First-principles data

Compound & Symmetry & Case & Theory & Remark & Result \\
\hline
diamond-cubic germanium & - & rhodium substitutional & DD-RSH-CAM & an unsure finite-size correction; unreliable, as a larger cell changes the relaxation energy greatly; this method missed its lab check on levels & Franck–Condon shift for electron capture at charge 0 0.29 eV \\
fluorite calcium fluoride & - & calcium vacancy, total magnetic moment 1 μB for q = +1 and 0 μB for q = 0 & HISS & such values missed their lab check & structural relaxation energy of the q = 0 state from the atomic positions of the q = +1 state 3.95 eV \\
ordered Hf0.5Zr0.5O2 & Pc & strontium substitutional on hafnium, total magnetic moment 0 μB for q = 0 and 1 μB for q = -1 & r2SCAN meta-GGA & one charge is never the lowest (negative U); from an extrapolated curve; such values missed their lab check & structural relaxation energy of the q = 0 state from the atomic positions of the q = -1 state 1.32 eV; Huang–Rhys factor S for relaxation in charge state 0 from the geometry of charge state -1 35; structural relaxation energy of the q = -1 state from the atomic positions of the q = 0 state 3.90 eV; Huang–Rhys factor S for relaxation in charge state -1 from the geometry of charge state 0 170 \\
alpha-gallium nitride & - & magnesium substitutional on gallium paired with a lithium substitutional on gallium, net spin moment: 1 μB for charge 0, 2 μB for charge -1, metastable defect configuration for charge 0 & HSE06 hybrid DFT & may be a broken-symmetry spin state; from an extrapolated curve; such values missed their lab check & structural relaxation energy of the q = 0 state from the atomic positions of the q = -1 state 0.54 eV; Huang–Rhys factor S for relaxation in charge state 0 from the geometry of charge state -1 14 \\
C & Fd-3m & O on C's site next to a vacancy of C, net spin 3 μB at charge -1 and 2 μB at charge -2 & r2SCAN meta-GGA & the spin is unsure; such values missed their lab check & structural relaxation energy of the q = -1 state from the atomic positions of the q = -2 state 0.22 eV; Huang–Rhys factor S for relaxation in charge state -1 from the geometry of charge state -2 3.3; effective vibrational energy ħΩ of the charge -1 state along the -1/-2 configuration coordinate 69 meV; structural relaxation energy of the q = -2 state from the atomic positions of the q = -1 state 0.05 eV; Huang–Rhys factor S for relaxation in charge state -2 from the geometry of charge state -1 0.81; effective vibrational energy ħΩ of the charge -2 state along the -1/-2 configuration coordinate 62 meV \\
α-quartz silica & P3221 & lithium in an interstitial position paired with a magnesium substitutional on silicon, net spin moment: 1 μB for charge +2, 2 μB for charge +1, metastable defect configuration for charge +1 & r2SCAN meta-GGA & it has rearranged away from the named sites; the same atoms are lower as another defect; a lower electronic state was found; one charge would lose its carrier to a band; such values missed their lab check & structural relaxation energy of the q = +1 state from the atomic positions of the q = +2 state 4.14 eV \\
anatase (titanium dioxide) & - & nitrogen substitutional on oxygen, net spin moment: 1 μB for charge +2, 0 μB for charge +1, metastable defect configuration for charge +2 & HISS & one charge is never the lowest (negative U); such values missed their lab check & structural relaxation energy of the q = +2 state from the atomic positions of the q = +1 state 1.47 eV; Huang–Rhys factor S for relaxation in charge state +2 from the geometry of charge state +1 38; effective vibrational energy ħΩ of the charge +2 state along the +2/+1 configuration coordinate 35 meV; structural relaxation energy of the q = +1 state from the atomic positions of the q = +2 state 1.39 eV; Huang–Rhys factor S for relaxation in charge state +1 from the geometry of charge state +2 35; effective vibrational energy ħΩ of the charge +1 state along the +2/+1 configuration coordinate 35 meV \\
MgO & Fm-3m & Co on Mg's site, net spin 2 μB at charge +1 and 3 μB at charge 0, in a metastable form at charge +1 & HSE06 hybrid DFT & a lower electronic state was found; such values missed their lab check & structural relaxation energy of the q = +1 state from the atomic positions of the q = 0 state 1.33 eV; Huang–Rhys factor S for relaxation in charge state +1 from the geometry of charge state 0 20; effective vibrational energy ħΩ of the charge +1 state along the +1/0 configuration coordinate 61 meV; structural relaxation energy of the q = 0 state from the atomic positions of the q = +1 state 1.59 eV; Huang–Rhys factor S for relaxation in charge state 0 from the geometry of charge state +1 23; effective vibrational energy ħΩ of the charge 0 state along the +1/0 configuration coordinate 63 meV \\
α-alumina & - & oxygen vacancy paired with a lanthanum substitutional on aluminum, total magnetic moment 1 μB for q = +1 and 0 μB for q = 0 & HSE06 hybrid DFT & such values missed their lab check & structural relaxation energy of the q = +1 state from the atomic positions of the q = 0 state 1.44 eV; Huang–Rhys factor S for relaxation in charge state +1 from the geometry of charge state 0 26; effective vibrational energy ħΩ of the charge +1 state along the +1/0 configuration coordinate 46 meV; structural relaxation energy of the q = 0 state from the atomic positions of the q = +1 state 1.40 eV; Huang–Rhys factor S for relaxation in charge state 0 from the geometry of charge state +1 25; effective vibrational energy ħΩ of the charge 0 state along the +1/0 configuration coordinate 47 meV \\
m-hafnium oxide & - & hydrogen in an interstitial position paired with a tungsten substitutional on hafnium, net spin moment: 1 μB for charge +2, 2 μB for charge +1, metastable defect configuration for charge +1 & HISS & the pair isn't bound at some charges; such values missed their lab check & structural relaxation energy of the q = +2 state from the atomic positions of the q = +1 state 1.04 eV; Huang–Rhys factor S for relaxation in charge state +2 from the geometry of charge state +1 19; effective vibrational energy ħΩ of the charge +2 state along the +2/+1 configuration coordinate 49 meV; structural relaxation energy of the q = +1 state from the atomic positions of the q = +2 state 1.08 eV; Huang–Rhys factor S for relaxation in charge state +1 from the geometry of charge state +2 20; effective vibrational energy ħΩ of the charge +1 state along the +2/+1 configuration coordinate 48 meV \\
alpha-quartz germanium dioxide & P3121 & hydrogen in an interstitial position, total magnetic moment 1 μB for q = 0 and 0 μB for q = -1 & HSE06 hybrid DFT & one charge is never the lowest (negative U); such values missed their lab check & structural relaxation energy of the q = 0 state from the atomic positions of the q = -1 state 2.62 eV; structural relaxation energy of the q = -1 state from the atomic positions of the q = 0 state 1.72 eV \\
ZB gallium arsenide & - & gallium vacancy paired with a beryllium substitutional on gallium, net spin moment: 3 μB for charge -1, 2 μB for charge -2, metastable defect configuration for charge -1 & HSE06 hybrid DFT & the spin is unsure; the pair isn't bound at some charges; such values missed their lab check & structural relaxation energy of the q = -1 state from the atomic positions of the q = -2 state 0.15 eV; Huang–Rhys factor S for relaxation in charge state -1 from the geometry of charge state -2 12; effective vibrational energy ħΩ of the charge -1 state along the -1/-2 configuration coordinate 12 meV; structural relaxation energy of the q = -2 state from the atomic positions of the q = -1 state 0.19 eV; Huang–Rhys factor S for relaxation in charge state -2 from the geometry of charge state -1 14; effective vibrational energy ħΩ of the charge -2 state along the -1/-2 configuration coordinate 13 meV \\